{"compound": "the aqueous conversion of [B(H3SiO4)(OH)3]⁻ (tetrahedral, singlet, ligand bound by 1 O, protonated at O ×3) to [B(H2SiO4)(OH)2]⁻ (trigonal planar, singlet, ligand bound by 1 O, protonated at O ×2)", "system": "balanced by liquid water; ligand, in any protonation state: silicate", "method": "r²SCAN-D4/SMD//B3LYP-D4 with no outer waters", "remark": "not checked against measurements", "standard Gibbs energy change at 25 °C [kJ/mol]": 2.7}